- amorphous Si₃N₄ with 4.3 NH₂ and 4.3 NH per 100 Å² of surface, tricarbonyl(trimethylenemethane)ruthenium adsorbed on a full inhibitor layer of trichloro(propyl)silane (bound by Si(nPr)Cl3 + H* → SiC3H7Cl2* + HCl; 2.6 per nm²), less one molecule per cell,, 1.16 nm² cell, gas at 10 Pa: transition-state theory on optB88-vdW//r2SCAN+rVV10 (remark: not checked against measurements; one patch of a glass that a learned potential made; the slab has a lower form; with estimated vibrations) log10 of the equilibrium fractional coverage by the intact molecule, ignoring reactions (250 °C) -8.1
- amorphous SiO2 with 4.1 OH per nm², Mo(C6H6)2 adsorbed, 1.45 nm² cell, gas at 10 Pa: transition-state theory on HSE06-D3(BJ)//r2SCAN+rVV10 (remark: not checked against measurements; a structure isn't fully relaxed; one patch of a glass that a learned potential made; the slab has a lower form) log10 of the equilibrium fractional coverage by the intact molecule, ignoring reactions (250 °C) -3.0